DFT results

Crystal; Space group; Case; Theory; Remark; Hole effective mass (harmonic mean over directions) [m₀]
SnSiO4; P2; -3% uniaxial strain along [010]; DFT-PBEsol; doubtful; 6.836